DFT results

DFT (PBE) gives BeAu2 [No. 140] a ρ_calc of 15.17 g/cm^3, an energy relative to competing phases of 12 meV per atom, a cohesive energy of 3.40 eV per atom and a N(EF) of 0.18 per eV per atom. VASP (PBE) gives Rh/Rh(100) at 620 K and 0.5 ML/s a surface diffusion barrier on terraces of 0.800 eV, an energy barrier for descending a step of 1.03 eV, a log₁₀ of the island number density in cm⁻² of 12.34, an exposed seed area fraction after 1 ML of deposition of 27.9 % and an atoms exchanged into the seed of 0.0 %.